Computed values

crystal & symmetry & system & theory & mean P–Zn distance over 4 neighbors of the defect P atom in a 64-site cell with one k-point [Å] \\
\hline
zinc-blende ZnSe & F-43m & P on Se's site, charge -1, Td symmetry & HSE06 at r2SCAN's lattice & 2.292 \\